First-principles data

Cu(111) (clean surface), reaction Hf(NMe2)4 → Hf(NMe2)3* + NMe2* (Hf(NMe2)4 = tetrakis(dimethylamido)hafnium) at a full inhibitor layer of octylphosphonic acid (bound by OctPO3H2 → PC8H18O3* + ½ H2; 5.4 per nm²), in-plane cell area 1.48 nm² / rev-vdW-DF2//r2SCAN+rVV10 (remark: not checked against measurements; a surface atom is drawn up, over an unknown barrier; from a constrained structure, not a true saddle; its electronic state is in doubt; the inhibitors move aside, over an unknown barrier) / apparent barrier (transition state vs. separated reactants) 3.94 eV / activation barrier from the adsorbed state 4.41 eV
Ru(0001) (clean surface), reaction [C8H18O3P]H* + Hf(NMe2)4 → [C8H18O3P]Hf(NMe2)3* + HNMe2 (Hf(NMe2)4 = tetrakis(dimethylamido)hafnium) at a full inhibitor layer of octylphosphonic acid (bound by OctPO3H2 → PC8H18O3* + ½ H2; 5.7 per nm²), in-plane cell area 1.57 nm² / r2SCAN+rVV10 (remark: not checked against measurements; a lower path may exist; an inhibitor lifts off the surface, over an unknown barrier; from a constrained structure, not a true saddle) / apparent barrier (transition state vs. separated reactants) 8.79 eV / activation barrier from the adsorbed state 9.35 eV